amorphous In-Ga-Zn oxide (In:Ga:Zn = 5:1:3), In atom (bonded to 5 O and 1 H; to 6 O without the defect; 2.30 Å from the defect) at an O vacancy holding one H (charge +1; as H on metal; the missing O was bonded to 2 In, 1 Ga and 1 Zn; nearest metals Ga at 2.0 Å, In at 2.3 Å, In at 2.5 Å, Zn at 2.5 Å and In at 3.4 Å) by r²SCAN (remark: not checked against measurements; a learned potential made the glass; without the cell's charged background, about 0.2 eV higher per unit of positive charge; with the core hole its sign may differ) -> In 1s XPS binding energy shift (initial-state approximation) referenced to the mean of all In sites in the defect-free film 0.14 eV, change in the atom's initial-state In 1s binding energy on introducing the defect 0.23 eV
amorphous In-Ga-Zn oxide (In:Ga:Zn = 4:2:3), In atom (bonded to 6 O; 3.90 Å from the defect) at interstitial H (charge -1; as H on metal; nearest metals Zn at 1.6 Å, Zn at 2.0 Å, Ga at 2.5 Å, In at 3.2 Å and In at 3.2 Å) by r²SCAN (remark: not checked against measurements; a learned potential made the glass; usually not the lowest form at this charge; without the cell's charged background, about 0.2 eV higher per unit of positive charge; with the core hole its sign may differ) -> In 1s XPS binding energy shift (initial-state approximation) referenced to the mean of all In sites in the defect-free film 0.14 eV, change in the atom's initial-state In 1s binding energy on introducing the defect -0.12 eV
amorphous In-Ga-Zn oxide (In:Ga:Zn = 1:3:2), In atom (bonded to 5 O; 2.69 Å from the defect) at interstitial H (charge +1; as a hydroxyl; nearest metals Ga at 2.4 Å, In at 2.7 Å, In at 2.7 Å, Ga at 3.0 Å and Zn at 3.3 Å) by r²SCAN (remark: not checked against measurements; a learned potential made the glass; without the cell's charged background, about 0.2 eV higher per unit of positive charge; with the core hole its sign may differ) -> In 1s XPS binding energy shift (initial-state approximation) referenced to the mean of all In sites in the defect-free film -0.10 eV, change in the atom's initial-state In 1s binding energy on introducing the defect 0.34 eV
amorphous In-Zn mixed oxide with a molar In-to-Zn ratio of 1:3, In atom (bonded to 6 O; to 5 O without the defect; 3.31 Å from the defect) at an O vacancy holding one H (charge -1; as H on metal; the missing O was bonded to 4 Zn; nearest metals Zn at 1.3 Å, Zn at 1.7 Å, Zn at 1.7 Å, Zn at 2.8 Å and In at 3.3 Å) by r²SCAN (remark: not checked against measurements; a learned potential made the glass; it may ionize in a larger cell; metals trap two of the electrons, and in HSE06 such forms are almost never as stable as charge +1; includes a lasting rearrangement of the glass; without the cell's charged background, about 0.2 eV higher per unit of positive charge; with the core hole its sign may differ) -> In 1s XPS binding energy shift (initial-state approximation) referenced to the mean of all In sites in the defect-free film 0.01 eV, change in the atom's initial-state In 1s binding energy on introducing the defect -0.04 eV
a-InGaZnO4 (cooling rate 270 K/ps), In atom (bonded to 5 O; 3.66 Å from the defect) at an O vacancy holding two H (charge 0; as two H on metals; the missing O was bonded to 2 In and 2 Zn; nearest metals Zn at 1.8 Å, Zn at 2.0 Å, In at 2.2 Å, Ga at 3.4 Å and Ga at 3.5 Å) by r²SCAN (remark: not checked against measurements; a learned potential made the glass; includes a lasting rearrangement of the glass; with the core hole its sign may differ) -> In 1s XPS binding energy shift (initial-state approximation) referenced to the mean of all In sites in the defect-free film -0.09 eV, change in the atom's initial-state In 1s binding energy on introducing the defect -0.03 eV
amorphous phase of In-Ga-Zn-O with 3:1:2 cation stoichiometry, In atom (with a share of the trapped electrons; neighbours O at 2.17, 2.19 and 2.24 Å; nearest metal Zn at 3.09 Å; 2.58 Å from the defect) at interstitial H (charge -1; as a hydroxyl; nearest metals Ga at 2.4 Å, In at 2.6 Å, In at 2.7 Å, Zn at 3.3 Å and In at 3.6 Å) by r²SCAN (remark: not checked against measurements; a learned potential made the glass; it may ionize in a larger cell; metals trap two of the electrons, and in HSE06 such forms are almost never as stable as charge +1; without the cell's charged background, about 0.2 eV higher per unit of positive charge; with the core hole its sign may differ) -> In 1s XPS binding energy shift (initial-state approximation) referenced to the mean of all In sites in the defect-free film -0.17 eV, change in the atom's initial-state In 1s binding energy on introducing the defect -0.63 eV
amorphous phase of In-Ga-Zn-O with 1:1:4 cation stoichiometry, In atom (with a share of the trapped electrons; neighbours O at 2.14 and 2.20 Å; nearest metal Zn at 2.62 Å; 3.81 Å from the defect) at an O vacancy holding one H (charge -1; as H on metal; the missing O was bonded to 1 Ga and 2 Zn; nearest metals Ga at 1.9 Å, Zn at 2.0 Å, Zn at 2.5 Å, Zn at 3.5 Å and Zn at 3.6 Å) by r²SCAN (remark: not checked against measurements; a learned potential made the glass; metals trap two of the electrons, and in HSE06 such forms are almost never as stable as charge +1; includes a lasting rearrangement of the glass; without the cell's charged background, about 0.2 eV higher per unit of positive charge; with the core hole its sign may differ) -> In 1s XPS binding energy shift (initial-state approximation) referenced to the mean of all In sites in the defect-free film 0.57 eV, change in the atom's initial-state In 1s binding energy on introducing the defect 0.55 eV
amorphous phase of In-Ga-Zn-O with 10:1:1 cation stoichiometry, In atom (bonded to 6 O; to 5 O without the defect; 3.37 Å from the defect) at an O vacancy (charge +2; the missing O was bonded to 3 In; nearest metals In at 2.3 Å, In at 2.3 Å, In at 2.5 Å, In at 3.1 Å and In at 3.2 Å) by r²SCAN (remark: not checked against measurements; a learned potential made the glass; without the cell's charged background, about 0.2 eV higher per unit of positive charge; with the core hole its sign may differ) -> In 1s XPS binding energy shift (initial-state approximation) referenced to the mean of all In sites in the defect-free film -0.13 eV, change in the atom's initial-state In 1s binding energy on introducing the defect -0.16 eV
amorphous In-Ga mixed oxide with a molar In-to-Ga ratio of 3:1, In atom (bonded to 6 O; 3.24 Å from the defect) at interstitial H (charge +1; as a hydroxyl; nearest metals In at 2.5 Å, In at 2.7 Å, In at 2.7 Å, Ga at 2.8 Å and Ga at 2.9 Å) by r²SCAN (remark: not checked against measurements; a learned potential made the glass; includes a lasting rearrangement of the glass; without the cell's charged background, about 0.2 eV higher per unit of positive charge; with the core hole its sign may differ) -> In 1s XPS binding energy shift (initial-state approximation) referenced to the mean of all In sites in the defect-free film -0.44 eV, change in the atom's initial-state In 1s binding energy on introducing the defect 0.06 eV
amorphous phase of In-Ga-Zn-O with 4:1:1 cation stoichiometry, In atom (neighbours O at 2.03, 2.06, 2.06 and 2.11 Å; nearest metal Zn at 3.15 Å; 2.37 Å from the defect) at an O vacancy (charge +2; the missing O was bonded to 3 In and 1 Ga; nearest metals In at 2.2 Å, In at 2.4 Å, Ga at 2.6 Å, In at 2.8 Å and In at 3.8 Å) by r²SCAN (remark: not checked against measurements; a learned potential made the glass; without the cell's charged background, about 0.2 eV higher per unit of positive charge; with the core hole its sign may differ) -> In 1s XPS binding energy shift (initial-state approximation) referenced to the mean of all In sites in the defect-free film 0.90 eV, change in the atom's initial-state In 1s binding energy on introducing the defect 0.64 eV
amorphous In-Ga oxide (In:Ga = 1:5), In atom (bonded to 6 O; 3.86 Å from the defect) at interstitial H (charge -1; as a hydroxyl; nearest metals Ga at 2.5 Å, Ga at 2.5 Å, Ga at 2.7 Å, Ga at 3.0 Å and Ga at 3.1 Å) by r²SCAN (remark: not checked against measurements; a learned potential made the glass; metals trap two of the electrons, and in HSE06 such forms are almost never as stable as charge +1; includes a lasting rearrangement of the glass; without the cell's charged background, about 0.2 eV higher per unit of positive charge; with the core hole its sign may differ) -> In 1s XPS binding energy shift (initial-state approximation) referenced to the mean of all In sites in the defect-free film 0.10 eV, change in the atom's initial-state In 1s binding energy on introducing the defect 0.20 eV
amorphous phase of In-Ga-Zn-O with 5:1:6 cation stoichiometry, In atom (bonded to 5 O; 3.11 Å from the defect) at an O vacancy holding two H (charge 0; as two H on metals; the missing O was bonded to 1 In and 3 Zn; nearest metals Zn at 1.9 Å, Zn at 1.9 Å, In at 2.1 Å, Zn at 2.2 Å and In at 3.6 Å) by r²SCAN (remark: not checked against measurements; a learned potential made the glass; with the core hole its sign may differ) -> In 1s XPS binding energy shift (initial-state approximation) referenced to the mean of all In sites in the defect-free film 0.30 eV, change in the atom's initial-state In 1s binding energy on introducing the defect 0.09 eV
amorphous In-Ga-Zn oxide (In:Ga:Zn = 1:3:6), In atom (bonded to 5 O; to 6 O without the defect; 2.59 Å from the defect) at an O vacancy (charge 0; the missing O was bonded to 2 In, 1 Ga and 1 Zn; nearest metals Zn at 1.8 Å, In at 1.8 Å, Ga at 2.3 Å, In at 2.6 Å and Zn at 3.3 Å) by r²SCAN (remark: not checked against measurements; a learned potential made the glass; it may ionize in a larger cell; with the core hole its sign may differ) -> In 1s XPS binding energy shift (initial-state approximation) referenced to the mean of all In sites in the defect-free film -0.08 eV, change in the atom's initial-state In 1s binding energy on introducing the defect 0.24 eV
amorphous phase of In-Ga-Zn-O with 2:2:1 cation stoichiometry, In atom (bonded to 5 O; to 6 O without the defect; 3.06 Å from the defect) at interstitial H (charge +1; as a hydroxyl; nearest metals Ga at 2.4 Å, Ga at 2.4 Å, In at 2.9 Å, In at 3.1 Å and Ga at 3.1 Å) by r²SCAN (remark: not checked against measurements; a learned potential made the glass; without the cell's charged background, about 0.2 eV higher per unit of positive charge; with the core hole its sign may differ) -> In 1s XPS binding energy shift (initial-state approximation) referenced to the mean of all In sites in the defect-free film -0.17 eV, change in the atom's initial-state In 1s binding energy on introducing the defect 0.12 eV
amorphous phase of In-Ga-Zn-O with 2:1:1 cation stoichiometry, In atom (bonded to 5 O; 3.20 Å from the defect) at interstitial H (charge +1; as a hydroxyl; nearest metals Zn at 2.6 Å, In at 2.6 Å, In at 2.6 Å, Zn at 3.0 Å and Ga at 3.0 Å) by r²SCAN (remark: not checked against measurements; a learned potential made the glass; without the cell's charged background, about 0.2 eV higher per unit of positive charge; with the core hole its sign may differ) -> In 1s XPS binding energy shift (initial-state approximation) referenced to the mean of all In sites in the defect-free film 0.43 eV, change in the atom's initial-state In 1s binding energy on introducing the defect 0.14 eV
amorphous phase of In-Ga-Zn-O with 2:1:2 cation stoichiometry, In atom (bonded to 6 O; 3.59 Å from the defect) at an O vacancy holding two H (charge 0; as two H on metals; the missing O was bonded to 3 In and 1 Ga; nearest metals Ga at 1.9 Å, In at 2.3 Å, In at 2.6 Å, In at 2.6 Å and Ga at 3.3 Å) by r²SCAN (remark: not checked against measurements; a learned potential made the glass; with the core hole its sign may differ) -> In 1s XPS binding energy shift (initial-state approximation) referenced to the mean of all In sites in the defect-free film -0.56 eV, change in the atom's initial-state In 1s binding energy on introducing the defect -0.01 eV